tetragonal In2Pd [I4/mcm, tetragonal] by r²SCAN+rVV10 => signed spin polarisation of the current (majority +, minority −) 0.0 %, root mean square Fermi velocity 9.48 10⁵ m/s, lowest Drude plasma frequency in any crystal direction 5.86 eV, ρλ figure of merit 11.3 10⁻¹⁶ Ω m², best-axis ρλ product 10.6 10⁻¹⁶ Ω m², resistivity scaling figure of merit ρ0 × λ (worst axis) 13.0 10⁻¹⁶ Ω m²
cubic BaPdSi [P213, cubic] by r2SCAN => signed spin polarisation of the current (majority +, minority −) 0.0 %, lowest Drude plasma frequency in any crystal direction 2.26 eV, max. eigenvalue of the ωp tensor 2.26 eV, ρλ figure of merit 46.1 10⁻¹⁶ Ω m², best-axis ρλ product 46.1 10⁻¹⁶ Ω m², resistivity scaling figure of merit ρ0 × λ (worst axis) 46.1 10⁻¹⁶ Ω m²
rhombohedral Ru6Sb3Ti5 [R3m, rhombohedral] by r2SCAN => signed spin polarisation of the current (majority +, minority −) 0.0 %, lowest Drude plasma frequency in any crystal direction 1.70 eV, max. eigenvalue of the ωp tensor 1.95 eV, ρλ figure of merit 33.1 10⁻¹⁶ Ω m², best-axis ρλ product 30.3 10⁻¹⁶ Ω m², resistivity scaling figure of merit ρ0 × λ (worst axis) 34.8 10⁻¹⁶ Ω m²
orthorhombic Ge3Ir2Y3 [Cmcm, orthorhombic] by r2SCAN => signed spin polarisation of the current (majority +, minority −) 0.0 %, lowest Drude plasma frequency in any crystal direction 2.35 eV, max. eigenvalue of the ωp tensor 3.97 eV, ρλ figure of merit 25.7 10⁻¹⁶ Ω m², best-axis ρλ product 16.8 10⁻¹⁶ Ω m², resistivity scaling figure of merit ρ0 × λ (worst axis) 35.9 10⁻¹⁶ Ω m²
Cs2Zr3Se6 [Cm] by r²SCAN+rVV10 => signed spin polarisation of the current (majority +, minority −) 0.0 %, root mean square Fermi velocity 4.79 10⁵ m/s, lowest Drude plasma frequency in any crystal direction 0.15 eV, ρλ figure of merit 29.7 10⁻¹⁶ Ω m², best-axis ρλ product 19.8 10⁻¹⁶ Ω m², max. eigenvalue of the ωp tensor 3.47 eV
tetragonal Be7Ir4Pt [P4/mmm, tetragonal] by r²SCAN+rVV10 => signed spin polarisation of the current (majority +, minority −) 0.0 %, root mean square Fermi velocity 8.11 10⁵ m/s, lowest Drude plasma frequency in any crystal direction 3.05 eV, ρλ figure of merit 10.1 10⁻¹⁶ Ω m², best-axis ρλ product 7.3 10⁻¹⁶ Ω m², resistivity scaling figure of merit ρ0 × λ (worst axis) 43.8 10⁻¹⁶ Ω m²
orthorhombic NbPS [Immm, orthorhombic] by r2SCAN => signed spin polarisation of the current (majority +, minority −) 0.0 %, lowest Drude plasma frequency in any crystal direction 1.72 eV, max. eigenvalue of the ωp tensor 3.10 eV, ρλ figure of merit 23.3 10⁻¹⁶ Ω m², ρλ product along the best axis 18.1 10⁻¹⁶ Ω m², resistivity scaling figure of merit ρ0 × λ (worst axis) 48.1 10⁻¹⁶ Ω m²
hexagonal LiSiZn [P-6m2, hexagonal] by r²SCAN+rVV10 => signed spin polarisation of the current (majority +, minority −) 0.0 %, root mean square Fermi velocity 8.35 10⁵ m/s, lowest Drude plasma frequency in any crystal direction 2.78 eV, ρλ figure of merit 24.5 10⁻¹⁶ Ω m², best-axis ρλ product 19.7 10⁻¹⁶ Ω m², resistivity scaling figure of merit ρ0 × λ (worst axis) 47.6 10⁻¹⁶ Ω m²